r2SCAN+rVV10 predicts that one triplet O2 molecule in organosilicate glass (SiCOH) with CH2 as a quarter of its bridges (modelled as Si32C16O48H32) (remark: not checked against measurements; the glass is a bond-switching model; the search can miss sites where the gas takes an electron or reacts) has an E_sol (most stable site, vs. free gas, < 0 if bound, median of 5 cells) of -0.29 eV and a ZPE-corrected solution energy at the most stable site (relative to the free gas, negative if bound, median of 5 cells) of -0.27 eV.

rev-vdW-DF2 on r2SCAN+rVV10 geometries predicts that one triplet O2 molecule in porous organosilicate glass (SiCOH) with two methyl groups to three Si (modelled as Si27C18O45H54) (remark: not checked against measurements; the glass is a bond-switching model; the search can miss sites where the gas takes an electron or reacts) has an E_sol (most stable site, vs. free gas, < 0 if bound, median of 5 cells) of -0.19 eV.

r2SCAN+rVV10 gives one Cl2 molecule in amorphous sp² network of BN (remark: not checked against measurements; the glass is a bond-switching model; for the intact gas, which may also react with the glass) an E_sol (most stable site, vs. free gas, < 0 if bound, median of 5 cells) of -0.62 eV and a ZPE-corrected solution energy at the most stable site (relative to the free gas, negative if bound, median of 5 cells) of -0.59 eV.

r2SCAN+rVV10 gives one CO2 molecule in densified amorphous SiO2 (remark: not checked against measurements; the glass is a bond-switching model) an E_sol (most stable site, vs. free gas, < 0 if bound, median of 5 cells) of -0.24 eV and a ZPE-corrected solution energy at the most stable site (relative to the free gas, negative if bound, median of 5 cells) of -0.20 eV.

PBE0-D3(BJ) on r2SCAN+rVV10 geometries gives one triplet O2 molecule in a-C:H with 36 at.% H (modeled as C96H54) (remark: not checked against measurements; the glass is a bond-switching model; the search can miss sites where the gas takes an electron or reacts; in some cells another electronic state may be lower) an E_sol (most stable site, vs. free gas, < 0 if bound, median of 5 cells) of -0.18 eV.

rev-vdW-DF2 on r2SCAN+rVV10 geometries gives one Cl2 molecule in hydrogenated amorphous silicon carbonitride (a-SiCN:H, 39 at.% H, Si36N22C28H54 cell) (remark: not checked against measurements; the glass is a bond-switching model; for the intact gas, which may also react with the glass; in some cells the gas is partly an ion, which semilocal DFT favours) an E_sol (most stable site, vs. free gas, < 0 if bound, median of 5 cells) of -0.43 eV.

rev-vdW-DF2 on r2SCAN+rVV10 geometries predicts that one NO molecule in hydrogenated amorphous silicon carbonitride (a-SiCN:H, 21 at.% H, Si46N32C26H28 cell) (remark: not checked against measurements; the glass is a bond-switching model; the search can miss sites where the gas takes an electron or reacts; for the intact gas, which may also react with the glass; in some cells the gas is partly an ion, which semilocal DFT favours, or another electronic state may be lower) has an E_sol (most stable site, vs. free gas, < 0 if bound, median of 5 cells) of -0.36 eV.

rev-vdW-DF2 on r2SCAN+rVV10 geometries predicts that one H2O molecule in amorphous phase of ZrO2 (remark: not checked against measurements; a learned potential made the glass; for the intact gas, which may also react with the glass) has an E_sol (most stable site, vs. free gas, < 0 if bound, median of 5 cells) of -0.70 eV.

PBE0-D3(BJ) on r2SCAN+rVV10 geometries gives one N2 molecule in amorphous SiOCN containing 11 atomic percent hydrogen (modeled as Si40O40N18C10H14) (remark: not checked against measurements; the glass is a bond-switching model; for the intact gas, which may also react with the glass) an E_sol (most stable site, vs. free gas, < 0 if bound, median of 5 cells) of -0.32 eV.